First-principles data

crystal & space group & method & result \\
\hline
AsBa$_{2}$GaPd$_{6}$ & R$\bar{3}$m & DFT (r2SCAN) & modulus of the gallium nuclear quadrupole coupling e²Qq/h 65.4 MHz; highest pure quadrupole resonance frequency of gallium 32.7 MHz; electric field gradient V$_{zz}$ at As 3.06 ×10²¹ V/m²; η$_{Q}$(As) 0.00; modulus of the arsenic nuclear quadrupole coupling e²Qq/h 23.0 MHz; highest pure quadrupole resonance frequency of arsenic 11.5 MHz \\
Ca$_{2}$GaIn & Fm$\bar{3}$m & DFT (r2SCAN) & bare conduction-electron plasma energy E$_{p}$ 6.37 eV; energy of the lowest plasmon mode 11.19 eV; LSPR quality factor −ε′/ε″ (λ = 633 nm) 1.2; solar absorptance at zero transmittance 31 %; T$_{vis}$ of a 10 nm film 42 %; interband ε$_{2}$ averaged over 800–2500 nm 13 \\
Fe$_{6}$Sn$_{6}$Zr & P6/mmm & DFT (r2SCAN) & wavelength at the reflectance minimum 480 nm; R at the reflectance dip 47 % \\
Sr2Pd3AuSb4 & P-4m2 & DFT (r2SCAN) & Pd–Sb nearest-neighbor distance 2.63 Å; Au–Sb nearest-neighbor distance 2.76 Å; Sr–Sb nearest-neighbor distance 3.53 Å \\